{"formula": "carbon", "sg": "#227", "case": "substitutional Mn dopant, defect charge +1, spin moment 2 μ_B, concentration 1·10²⁰ cm⁻³, neglecting scattering by free electrons and holes", "xc": "PBEsol (partly with r2SCAN force constants) + T-matrix and Boltzmann transport", "remark": "the same calculation in r2SCAN missed its lab check on dopants that give free carriers; leaves out scattering by the defect's spin or reorientation; from a small supercell, whose images affect the defect strongly", "average defect scattering rate of 4 THz phonons from the force-constant difference alone [ns⁻¹]": 0.54, "average defect scattering rate of 6 THz phonons from the force-constant difference alone [ns⁻¹]": 3.3, "average defect scattering rate of 8 THz phonons from the force-constant difference alone [ns⁻¹]": 15, "average defect scattering rate of 12 THz phonons from the force-constant difference alone [ns⁻¹]": 310, "average defect scattering rate of 16 THz phonons from the force-constant difference alone [ns⁻¹]": 160, "average defect scattering rate of 24 THz phonons from the force-constant difference alone [ns⁻¹]": 100}
{"formula": "monoclinic gallium sesquioxide", "case": "Hf(Ga) defect, q = +1 defects on Ga(oct) sites at 1E20/cm³, excl. free-carrier scattering", "xc": "r2SCAN + T-matrix and Boltzmann transport", "remark": "this method missed its lab check on dopants that give free carriers; the defect's scattering is probably a little low; the longest shear waves are probably too slow", "average defect scattering rate of 1 THz phonons from the force-constant difference alone [ns⁻¹]": 0.081}
{"formula": "3C-carborundum", "case": "B(C) defect, defects of charge -1 at 1 × 10²⁰ cm⁻³, no scattering by free electrons or holes", "xc": "HSE06 (partly with r2SCAN force constants) + T-matrix and Boltzmann transport", "remark": "the same calculation in r2SCAN missed its lab check on dopants that give free carriers; the defect's scattering is probably a little low; the change in the bonds probably reaches beyond the atoms calculated", "average defect scattering rate of 2 THz phonons from the force-constant difference alone [ns⁻¹]": 0.013, "average defect scattering rate of 3 THz phonons from the force-constant difference alone [ns⁻¹]": 0.068, "average defect scattering rate of 4 THz phonons from the force-constant difference alone [ns⁻¹]": 0.23, "average defect scattering rate of 6 THz phonons from the force-constant difference alone [ns⁻¹]": 1.6, "average defect scattering rate of 8 THz phonons from the force-constant difference alone [ns⁻¹]": 10, "average defect scattering rate of 12 THz phonons from the force-constant difference alone [ns⁻¹]": 20}
{"formula": "wurtzite zinc monoxide", "case": "Ta(Zn) defect, defects of charge +3 at 1 × 10²⁰ cm⁻³, no scattering by free electrons or holes", "xc": "PBEsol (partly with r2SCAN force constants) + T-matrix and Boltzmann transport", "remark": "the same calculation in r2SCAN missed its lab check on dopants that give free carriers; the defect's scattering is probably a little low", "average defect scattering rate of 1.5 THz phonons from the force-constant difference alone [ns⁻¹]": 73, "average defect scattering rate of 2 THz phonons from the force-constant difference alone [ns⁻¹]": 47, "average defect scattering rate of 3 THz phonons from the force-constant difference alone [ns⁻¹]": 100, "average defect scattering rate of 4 THz phonons from the force-constant difference alone [ns⁻¹]": 93}
{"formula": "zinc-blende indium monophosphide", "sg": "F-43m, #216", "case": "Ge(P) defect, defects of charge -1 at 1 × 10²⁰ cm⁻³, no scattering by free electrons or holes", "xc": "HSE06 (partly with r2SCAN force constants) + T-matrix and Boltzmann transport", "remark": "the same calculation in r2SCAN missed its lab check on dopants that give free carriers; the defect's scattering is probably a little low", "average defect scattering rate of 0.5 THz phonons from the force-constant difference alone [ns⁻¹]": 0.0053, "average defect scattering rate of 1 THz phonons from the force-constant difference alone [ns⁻¹]": 0.12, "average defect scattering rate of 1.5 THz phonons from the force-constant difference alone [ns⁻¹]": 2.0, "average defect scattering rate of 2 THz phonons from the force-constant difference alone [ns⁻¹]": 25, "average defect scattering rate of 3 THz phonons from the force-constant difference alone [ns⁻¹]": 24}
{"formula": "IGZO", "sg": "R3m, #160", "case": "Si(Zn) defect, modeled as ordered, q = +2 defects at 1E20/cm³, no phonon scattering by electrons or holes", "xc": "HSE06 (partly with r2SCAN force constants) + T-matrix and Boltzmann transport", "remark": "the same calculation in r2SCAN missed its lab check on dopants that give free carriers; the defect's scattering is probably a little low; the real, disordered material conducts heat much less well", "average defect scattering rate of 0.5 THz phonons from the force-constant difference alone [ns⁻¹]": 0.18, "average defect scattering rate of 1 THz phonons from the force-constant difference alone [ns⁻¹]": 4.1, "average defect scattering rate of 1.5 THz phonons from the force-constant difference alone [ns⁻¹]": 43, "average defect scattering rate of 2 THz phonons from the force-constant difference alone [ns⁻¹]": 190, "average defect scattering rate of 3 THz phonons from the force-constant difference alone [ns⁻¹]": 69, "average defect scattering rate of 4 THz phonons from the force-constant difference alone [ns⁻¹]": 86}
{"formula": "w-aluminium nitride", "case": "Mn(i) defect, defects of charge +1 at 1 × 10²⁰ cm⁻³, no scattering by free electrons or holes", "xc": "r2SCAN + T-matrix and Boltzmann transport", "remark": "this method missed its lab check on dopants that give free carriers; the defect's scattering is probably a little low", "average defect scattering rate of 2 THz phonons from the force-constant difference alone [ns⁻¹]": 0.14, "average defect scattering rate of 3 THz phonons from the force-constant difference alone [ns⁻¹]": 0.65, "average defect scattering rate of 4 THz phonons from the force-constant difference alone [ns⁻¹]": 1.9, "average defect scattering rate of 6 THz phonons from the force-constant difference alone [ns⁻¹]": 13, "average defect scattering rate of 8 THz phonons from the force-constant difference alone [ns⁻¹]": 81, "average defect scattering rate of 12 THz phonons from the force-constant difference alone [ns⁻¹]": 90}
{"formula": "cubic GaAs", "case": "Br dopant on an As site, 1E20 defects/cc, defect charge +2, free-carrier scattering off", "xc": "r2SCAN + T-matrix and Boltzmann transport", "remark": "this method missed its lab check on dopants that give free carriers; the defect's scattering is probably a little low", "average defect scattering rate of 0.5 THz phonons from the force-constant difference alone [ns⁻¹]": 0.053, "average defect scattering rate of 1 THz phonons from the force-constant difference alone [ns⁻¹]": 1.1, "average defect scattering rate of 1.5 THz phonons from the force-constant difference alone [ns⁻¹]": 9.4, "average defect scattering rate of 2 THz phonons from the force-constant difference alone [ns⁻¹]": 38, "average defect scattering rate of 3 THz phonons from the force-constant difference alone [ns⁻¹]": 66, "average defect scattering rate of 4 THz phonons from the force-constant difference alone [ns⁻¹]": 91}
{"formula": "zinc-blende indium monoarsenide", "sg": "F-43m, #216", "case": "C(In) defect, defects of charge +1 at 1 × 10²⁰ cm⁻³, no scattering by free electrons or holes", "xc": "HSE06 (partly with r2SCAN force constants) + T-matrix and Boltzmann transport", "remark": "the same calculation in r2SCAN missed its lab check on dopants that give free carriers; the defect's scattering is probably a little low; from a small supercell, whose images affect the defect strongly", "average defect scattering rate of 0.5 THz phonons from the force-constant difference alone [ns⁻¹]": 0.042, "average defect scattering rate of 1 THz phonons from the force-constant difference alone [ns⁻¹]": 1.8, "average defect scattering rate of 1.5 THz phonons from the force-constant difference alone [ns⁻¹]": 29, "average defect scattering rate of 2 THz phonons from the force-constant difference alone [ns⁻¹]": 70}
{"formula": "diamond cubic elemental silicon", "sg": "Fd-3m, #227", "case": "Ag(Si) defect, defects of charge +1 at 1 × 10²⁰ cm⁻³, no scattering by free electrons or holes", "xc": "HSE06 (partly with r2SCAN force constants) + T-matrix and Boltzmann transport", "remark": "the same calculation in r2SCAN missed its lab check on dopants that give free carriers; rough, as its electronic state depends on the k-points; rough, as an atom is too loosely held to be harmonic; the force constants are rough", "average defect scattering rate of 1 THz phonons from the force-constant difference alone [ns⁻¹]": 5.0, "average defect scattering rate of 1.5 THz phonons from the force-constant difference alone [ns⁻¹]": 150, "average defect scattering rate of 2 THz phonons from the force-constant difference alone [ns⁻¹]": 230, "average defect scattering rate of 3 THz phonons from the force-constant difference alone [ns⁻¹]": 200, "average defect scattering rate of 4 THz phonons from the force-constant difference alone [ns⁻¹]": 180, "average defect scattering rate of 6 THz phonons from the force-constant difference alone [ns⁻¹]": 140}
{"formula": "rutile SnO2", "sg": "P42/mnm", "case": "Li on Sn's site, charge -3, no free-carrier scattering, 1e20 defects/cm³", "xc": "r2SCAN + T-matrix and Boltzmann transport", "remark": "this method missed its lab check on dopants that give free carriers; the defect's scattering is probably a little low", "average defect scattering rate of 1.5 THz phonons from the force-constant difference alone [ns⁻¹]": 4.5, "average defect scattering rate of 2 THz phonons from the force-constant difference alone [ns⁻¹]": 130, "average defect scattering rate of 3 THz phonons from the force-constant difference alone [ns⁻¹]": 92, "average defect scattering rate of 4 THz phonons from the force-constant difference alone [ns⁻¹]": 100, "average defect scattering rate of 6 THz phonons from the force-constant difference alone [ns⁻¹]": 150, "average defect scattering rate of 8 THz phonons from the force-constant difference alone [ns⁻¹]": 110}